Calculated properties

[DFT-r2SCAN] Sr3In8Ge3 in #71: D(E_F) = 0.39 per eV per atom
[r²SCAN+U shifted to the HSE06 gap] MnTaO4 in #13: RI (long-wavelength limit) = 2.30, electronic contribution to the dielectric constant = 5.27, n(589 nm) = 2.47, Δn(λ → ∞) = 0.220, birefringence Δn at 589 nm = 0.281, direct optical absorption onset E_onset at 1 μm⁻¹ = 2.28 eV
[DFT-r2SCAN] Zr2PtGa8 in #123: CIELAB lightness = 80, a* = 0.00, color parameter b* = 2, chroma in the CIE L*a*b* colour space = 2
[DFT-r2SCAN] Fr3RbHg2F9 in #164: theoretical energy gap E_g in the insulating spin channel = 3.04 eV
[DFT-r2SCAN] UAsP in #129: bulk resistivity times mean free path along the axis where the product is largest = 343 ×10⁻¹⁶ Ω m²
[DFT-r2SCAN] NiCuAuZn in #216: ΔH_f = -0.1 eV/atom
[DFT-r2SCAN] Nb3V2Ge3 in #193: modulus of the vanadium nuclear quadrupole coupling e²Qq/h = 5.35 MHz, highest pure quadrupole resonance frequency of vanadium = 1.15 MHz, EFG V_zz (Ge) = 8.85 ×10²¹ V/m², (V_xx − V_yy)/V_zz at the Ge site = 0.43, modulus of the germanium nuclear quadrupole coupling e²Qq/h = 41.9 MHz, highest pure quadrupole resonance frequency of germanium = 6.89 MHz
[DFT-r2SCAN] ordered Mg1.5Zn4.5Ag in #71: D(E_F) = 0.29 per eV per atom